| Formula | Space group | Functional | Specific heat cv at 298 K [J g⁻¹ K⁻¹] |
|---|---|---|---|
| MgCdTe2 | #160 | r²SCAN+rVV10 | 0.244 |
| Bi3InTe6 | #160 | r²SCAN+rVV10 | 0.163 |
| Er2Cu(SO4)2(TeO3)2 | #2 | r²SCAN | 0.393 |
| Ba7Ge(BO3)6 | #148 | r²SCAN | 0.398 |
| Rb3Al2(PO4)3 | #36 | r²SCAN | 0.563 |
| AgCuGa2Te2Se2 | #5 | r²SCAN+rVV10 | 0.264 |
| Ag2SO3 | P21/c | r²SCAN | 0.392 |
| PbBrF | #129 | r²SCAN | 0.236 |
| SrCaCrF7 | #62 | r²SCAN+U | 0.676 |
| LaVO4 | #14 | r²SCAN | 0.443 |
| SbB3O6 | C2 | r²SCAN | 0.557 |
| Ba2Bi2O5 | #14 | r²SCAN | 0.255 |
| Ag3CrF6 | #167 | r²SCAN+U | 0.452 |
| K3GeO3(NH2) | #2 | r²SCAN | 0.694 |
| BaTa2F12 | P1 | r²SCAN | 0.424 |
| wurtzite CuI | - | r²SCAN+rVV10 | 0.255 |